compound; case; functional; remark; result
amorphous In-Ga-Zn oxide (In:Ga:Zn = 1:1:4); "O atom (bonded to 2 Ga and 1 Zn; 2.90 Å from the defect) at an O vacancy holding one H (charge -1; as H on metal; the missing O was bonded to 1 In and 3 Zn; nearest metals Zn at 1.6 Å, Zn at 1.8 Å, In at 2.0 Å, Zn at 2.1 Å and Zn at 3.5 Å)"; LAK on r2SCAN geometries; "such values missed their lab check; a learned potential made the glass; it may ionize in a larger cell; metals trap two of the electrons, and in HSE06 such forms are almost never as stable as charge +1"; C_Q (e²qQ/h) of ¹⁷O 3.43 MHz
non-crystalline In–Ga–Zn oxide with [In]:[Ga]:[Zn] = 3:1:1; "O atom (neighbours Zn at 1.95 Å (which has 4 O), In at 2.08 Å (4 O), In at 2.20 Å (6 O), Zn at 2.22 Å (5 O); 2.69 Å from the defect) at an O vacancy holding one H (charge +1; as H on metal; the missing O was bonded to 1 In and 3 Zn; nearest metals In at 2.0 Å, Zn at 2.1 Å, Zn at 2.2 Å, Zn at 2.7 Å and Zn at 3.2 Å)"; DFT-r2SCAN; "such values missed their lab check; a learned potential made the glass"; "C_Q (e²qQ/h) of ¹⁷O 5.04 MHz; quadrupolar asymmetry parameter ηQ 0.24"
InGaZnO4 with an amorphous structure; "O atom (bonded to 2 In and 2 Ga; 3.71 Å from the defect) at an O vacancy holding two H (charge +2; as one H on metal and a hydroxyl; the missing O was bonded to 3 In and 1 Zn; nearest metals In at 1.8 Å, Zn at 2.0 Å, In at 2.4 Å, In at 2.6 Å and Ga at 3.5 Å)"; LAK on r2SCAN geometries; "such values missed their lab check; a learned potential made the glass; includes a lasting rearrangement of the glass"; C_Q (e²qQ/h) of ¹⁷O -1.88 MHz
amorphous ternary oxide containing indium and gallium in a mole ratio of 1 to 5; "O atom (bonded to 3 Ga; 2.88 Å from the defect) at interstitial H (charge -1; as H on metal; nearest metals Ga at 1.6 Å, Ga at 2.6 Å, Ga at 3.1 Å, Ga at 3.2 Å and Ga at 3.3 Å)"; DFT-r2SCAN; "such values missed their lab check; a learned potential made the glass; usually not the lowest form at this charge"; "C_Q (e²qQ/h) of ¹⁷O 5.78 MHz; quadrupolar asymmetry parameter ηQ 0.57"
amorphous ternary oxide containing indium and zinc in a mole ratio of 1 to 3; "O atom (bonded to 4 Zn; 3.13 Å from the defect) at interstitial H (charge -1; as H on metal; nearest metals Zn at 1.7 Å, Zn at 1.7 Å, Zn at 2.6 Å, In at 3.0 Å and Zn at 3.1 Å)"; LAK on r2SCAN geometries; "such values missed their lab check; a learned potential made the glass; usually not the lowest form at this charge; includes a lasting rearrangement of the glass; the sign means little, as η is near 1"; C_Q (e²qQ/h) of ¹⁷O 2.56 MHz
amorphous In-Ga-Zn oxide (In:Ga:Zn = 1:3:2); "O atom (bonded to 2 Ga and 1 Zn; 3.38 Å from the defect) at an O vacancy (charge +2; the missing O was bonded to 1 In, 1 Ga and 1 Zn; nearest metals Zn at 2.4 Å, In at 2.5 Å, Ga at 2.8 Å, Zn at 3.1 Å and Zn at 3.3 Å)"; HSE06 on r2SCAN geometries; "such values missed their lab check; a learned potential made the glass"; C_Q (e²qQ/h) of ¹⁷O 4.11 MHz
non-crystalline In–Ga–Zn oxide with [In]:[Ga]:[Zn] = 1:1:2; O atom (bonded to 2 In and 2 Zn at 1.93 to 2.24 Å), undefected host, quenched structure no. 5; LAK on r2SCAN geometries; "such values missed their lab check; a learned potential made the glass"; C_Q (e²qQ/h) of ¹⁷O 2.17 MHz
amorphous ternary oxide containing gallium and zinc in a mole ratio of 1 to 1; "O atom (bonded to 1 Ga and 2 Zn; 2.99 Å from the defect) (the higher in coupling of 2 such) at an O vacancy holding one H (charge -1; as H on metal; the missing O was bonded to 2 Ga and 2 Zn; nearest metals Zn at 1.9 Å, Ga at 2.1 Å, Ga at 2.1 Å, Zn at 2.2 Å and Zn at 3.2 Å)"; HSE06 on r2SCAN geometries; "such values missed their lab check; a learned potential made the glass; metals trap two of the electrons, and in HSE06 such forms are almost never as stable as charge +1"; C_Q (e²qQ/h) of ¹⁷O 6.39 MHz
In2O3 with an amorphous structure; "O atom (bonded to 4 In; 3.25 Å from the defect) at an O vacancy (charge 0; the missing O was bonded to 3 In; nearest metals In at 1.9 Å, In at 2.4 Å, In at 3.1 Å, In at 3.7 Å and In at 3.8 Å)"; DFT-r2SCAN; "such values missed their lab check; a learned potential made the glass; the structure isn't a minimum in HSE06; it may ionize in a larger cell; includes a lasting rearrangement of the glass"; "C_Q (e²qQ/h) of ¹⁷O -3.18 MHz; quadrupolar asymmetry parameter ηQ 0.79"
non-crystalline In–Ga–Zn oxide with [In]:[Ga]:[Zn] = 4:2:3; "O atom (bonded to 2 Ga and 2 Zn; 2.84 Å from the defect) at an O vacancy (charge +2; the missing O was bonded to 2 In and 2 Zn; nearest metals Zn at 2.3 Å, In at 2.5 Å, Zn at 2.6 Å, In at 3.1 Å and In at 3.3 Å)"; HSE06 on r2SCAN geometries; "such values missed their lab check; a learned potential made the glass"; C_Q (e²qQ/h) of ¹⁷O 3.38 MHz
non-crystalline In–Ga–Zn oxide with [In]:[Ga]:[Zn] = 2:1:3; "O atom (bonded to 2 In and 1 Zn; 2.83 Å from the defect) at an O vacancy holding one H (charge +1; as H on metal; the missing O was bonded to 2 In and 1 Zn; nearest metals Zn at 1.8 Å, In at 2.0 Å, In at 2.3 Å, In at 3.3 Å and Zn at 3.5 Å)"; DFT-r2SCAN; "such values missed their lab check; a learned potential made the glass"; "C_Q (e²qQ/h) of ¹⁷O 5.36 MHz; quadrupolar asymmetry parameter ηQ 0.51"
non-crystalline In–Ga–Zn oxide with [In]:[Ga]:[Zn] = 2:1:1; "O atom (bonded to 3 In and 1 Ga; 2.55 Å from the defect) at interstitial H (charge +1; as a hydroxyl; nearest metals In at 2.4 Å, In at 2.5 Å, Ga at 2.6 Å, In at 2.8 Å and In at 3.0 Å)"; LAK on r2SCAN geometries; "such values missed their lab check; a learned potential made the glass"; C_Q (e²qQ/h) of ¹⁷O 1.73 MHz